DFT results

r2SCAN+rVV10 run on SiO2 in non-crystalline form, one triplet O2 molecule, at one cell's bottleneck, in a ring of 7 Si and 7 O atoms, centred 2.25 Å from the nearest atom of the undisturbed glass, closest contact O to O 2.52 Å, at the transition state (remark: a learned potential made the glass; the search can miss sites where the gas takes an electron or reacts) finished: largest harmonic wavenumber of the guest species with the host immobilized = 1630 cm-1, ω_harm of the guest (2nd highest mode, fixed host) = 250 cm-1, 3rd highest harmonic eigenfrequency of the guest with the glass immobilised = 230 cm-1, harmonic vibrational frequency of the guest's 4th highest mode with the glass atoms frozen = 200 cm-1, harmonic vibrational frequency of the guest's 5th highest mode with the glass atoms frozen = 180 cm-1